* tetragonal BaCuNiP4 in I-4m2: PET-OMat-S (machine-learned potential) energy relative to the composition-weighted average of BaNi2P4 and BaCu2P4 in their I4/mmm forms -0.616 meV per atom